Computed values

compound	system	functional	remark	result
interface-adjacent O vacancy in the SiO₂/4H-SiC(11̄00) heterostructure	within a-SiO₂, 2.0 Å beyond interface 1, first shell of 2 Si	HISS	one site in one model; a nearby site is lower; a lower state of another sort isn't counted; the same calculation in HSE06 missed its lab check	effective correlation energy U (charge +1) -0.59 eV
Ga vacancy near the interface of a HfO₂ layer on a GaN(0001) substrate	4.2 Å deep in GaN from interface 2, the N-polar (0001̄) face of GaN in contact with HfO₂, 4-fold N coordinated	HISS	one site in one model; the defect moves or rebonds away from this site; includes a wider rearrangement of the stack; not converged with the cell's size; the same calculation in HSE06 missed its lab check	effective correlation energy U (charge +3) 0.99 eV
near-interface oxygen interstitial in a-HfO₂/ML-WSe₂	0.1 Å into the monolayer WSe2 from interface 1, bonded to 1 Hf + 1 Se at charge 0, bonded to 3 Hf at charge -2	HISS	one site in one model; includes a wider rearrangement of the stack; the defect moves or rebonds away from this site; not converged with the cell's size; its depth differs with its charge; the same calculation in HSE06 missed its lab check	effective correlation energy U (charge -1) -2.22 eV
oxygen vacancy near the GeO₂/Ge(110) interface	within a-GeO₂, 0.3 Å beyond interface 1, first shell of 2 Ge	TASK	one site in one model; the carrier is trapped on other atoms nearby; a charge may be bound only by the small cell; the same calculation in HSE06 missed its lab check	effective correlation energy U (charge -1) -3.17 eV
interstitial O near the interface in model 2 of a-SiO₂ on a-InGaZnO₄	6.3 Å into the amorphous InGaZnO4 from interface 2, bonded to 1 Ga + 1 In + 1 Zn at charge +2, bonded to 1 Ga + 1 In + 1 Zn at charge -2	r2SCAN	one site in one model; the defect moves or rebonds away from this site; not converged with the cell's size; its depth differs with its charge; the same calculation in HSE06 missed its lab check	effective correlation energy U (charge -1) -0.15 eV
N on O's site near the interface of SiO2 on the polar faces of GaN	2.3 Å into the amorphous SiO2 from interface 1, the Ga face, (0001), of GaN against SiO2, at a site bonded to 2 Si	HSE06	one site in one model; this method missed its lab check	effective correlation energy U (charge 0) 1.63 eV
interstitial H near the interface of amorphous HfO2 on monolayer WS2	6.0 Å into the amorphous HfO2 from interface 1, bonded to 1 O at charge +1, bonded to 2 Hf at charge -1	HISS	one site in one model; not converged with the cell's size; its depth differs with its charge; the same calculation in HSE06 missed its lab check	effective correlation energy U (charge 0) -3.92 eV
Al substituting for Si near the SiO₂/Al₀.₂₅Ga₀.₇₅N interfaces on both polar faces	5.9 Å deep in a-SiO₂ beyond interface no. 1 (metal-polar Al₀.₂₅Ga₀.₇₅N(0001)), site bound to 4 O	HISS	one site in one model; involves a charge at which the stack's own anions bond to each other; the same calculation in HSE06 missed its lab check	effective correlation energy U (charge 0) 0.38 eV